{"formula": "ordered K0.4Na0.6Br", "sg": "C2/m", "xc": "SevenNet-l3i5+D3(BJ) (machine-learned potential)", "B_0 [GPa]": 19}
{"formula": "Ba2PbBr3I3", "sg": "P3", "xc": "PET-OMAD-S (machine-learned potential)", "B_0 [GPa]": 30}
{"formula": "ordered Hf0.5Ti1.5Si", "sg": "Fmm2", "xc": "PET-OMat-S (machine-learned potential)", "B_0 [GPa]": 137}
{"formula": "intermetallic TaW4Mo4", "sg": "I4/mmm", "xc": "EAM (force field)", "B_0 [GPa]": 273}